First-principles data

Formula & Symmetry & System & Theory & Remark & Result \\
\hline
tetragonal KN3 & I4/mcm & -2% uniaxial strain along [100] & DFT-PBEsol & - & E(ε) − E(0) 0.813 meV per atom; applied uniaxial stress (σ > 0 for tension) -0.808 GPa \\
CrB-type GeY & Cmcm & -3.6% axial strain along [100] at fixed cross-section & optB88-vdW & doubtful & E(ε) − E(0) 14.36 meV per atom \\
diindium selenide (In2Se) & P-3m1 & (11-20) biaxial strain, ε = -1.5% & MACE-MPA-0 (machine-learned potential) & - & E(ε) − E(0) 2.187 meV per atom; average in-plane stress (tensile positive) -0.836 GPa \\
Al2GaN3 & P-3m1 & ε_[11-20] = +2%, uniaxial & DFT-r2SCAN & - & E(ε) − E(0) 5.167 meV per atom; applied uniaxial stress (σ > 0 for tension) 9.564 GPa \\
corundum-type diindium trisulfide & - & (10-10) biaxial strain, ε = +1% & DFT-r2SCAN & - & E(ε) − E(0) 1.661 meV per atom; average in-plane stress (tensile positive) 1.180 GPa \\
CaMn2P2 & P-3m1 & ε_[0001] = +0.75%, uniaxial & TPSS & doubtful & E(ε) − E(0) 0.378 meV per atom; applied uniaxial stress (σ > 0 for tension) 1.111 GPa \\
MgS4Se2Zn5 & P3m1 & (0001) biaxial strain, ε∥ = +2%, ε⊥ = 0 & optPBE-vdW & - & E(ε) − E(0) 7.031 meV per atom; average in-plane stress (tensile positive) 2.624 GPa \\
hawleyite (cadmium monosulfide) & - & (111) biaxial strain, ε = +1% & DFT-PBEsol & - & E(ε) − E(0) 1.258 meV per atom; average in-plane stress (tensile positive) 1.001 GPa \\
Fe3V & Pm-3m & ε_[111] = +0.5%, uniaxial & CHGNet 0.3.0 (machine-learned potential) & - & E(ε) − E(0) 0.214 meV per atom; applied uniaxial stress (σ > 0 for tension) 1.155 GPa \\
2H-YCuO2 & P63/mmc & +0.8% uniaxial strain along [0001] & PET-OMat-S (machine-learned potential) & - & E(ε) − E(0) 0.651 meV per atom; applied uniaxial stress (σ > 0 for tension) 1.710 GPa \\
Hg2ZnSeTe2 & Imm2 & -2.4% uniaxial strain along [100] & PET-OMAD-S (machine-learned potential) & - & E(ε) − E(0) 2.275 meV per atom; applied uniaxial stress (σ > 0 for tension) -1.026 GPa \\
Al2N3Sc & P-6m2 & ε_[1-100] = +1.5%, uniaxial & DFT-r2SCAN & - & E(ε) − E(0) 1.305 meV per atom; applied uniaxial stress (σ > 0 for tension) 2.662 GPa \\